Calculated properties

* AlCoGa$_{2}$Ir$_{2}$Zr$_{3}$ [Amm2, #38]: r²SCAN principal EFG component V$_{zz}$ at the Ir site 40.7 ×10²¹ V/m², EFG asymmetry parameter η at the Ir site 0.16
* Zr$_{3}$Ir$_{2}$Zn intermetallic [P4/mmm, #123]: r²SCAN principal EFG component V$_{zz}$ at the Ir site -11.2 ×10²¹ V/m², EFG asymmetry parameter η at the Ir site 0.00, magnitude of the Ir quadrupole coupling constant 221 MHz, highest pure quadrupole resonance frequency of iridium 111 MHz
* Ba$_{6}$PdAs$_{2}$ (barium palladium arsenide) [C2/m, #12]: r2SCAN+rVV10 principal EFG component V$_{zz}$ at the As site 2.31 ×10²¹ V/m², EFG asymmetry parameter η at the As site 0.10, magnitude of the As quadrupole coupling constant 17.4 MHz, highest pure quadrupole resonance frequency of arsenic 8.69 MHz
* SrLa$_{2}$Au$_{6}$ intermetallic [P6/mmm, #191]: r²SCAN principal EFG component V$_{zz}$ at the La site 1.06 ×10²¹ V/m²
* FrNaHgF$_{6}$ (francium sodium mercury fluoride) [P312, #149]: r²SCAN principal EFG component V$_{zz}$ at the Hg site 1.55 ×10²¹ V/m², EFG asymmetry parameter η at the Hg site 0.00, magnitude of the Hg quadrupole coupling constant 14.5 MHz, highest pure quadrupole resonance frequency of mercury 7.26 MHz
* TbOsB$_{4}$ (terbium osmium boride) [Pbam, #55]: r²SCAN principal EFG component V$_{zz}$ at the Os site 7.10 ×10²¹ V/m², EFG asymmetry parameter η at the Os site 0.47, magnitude of the Os quadrupole coupling constant 148 MHz, highest pure quadrupole resonance frequency of osmium 76.5 MHz
* Ba$_{5}$Ga$_{2}$N$_{4}$ (barium gallium nitride) [Cmce, #64]: r2SCAN+rVV10 principal EFG component V$_{zz}$ at the Ga site 14.1 ×10²¹ V/m², EFG asymmetry parameter η at the Ga site 0.60, magnitude of the Ga quadrupole coupling constant 58.2 MHz, highest pure quadrupole resonance frequency of gallium 30.8 MHz
* ScIrSi [P-62m]: r²SCAN principal EFG component V$_{zz}$ at the Ir site 15.0 ×10²¹ V/m², EFG asymmetry parameter η at the Ir site 0.04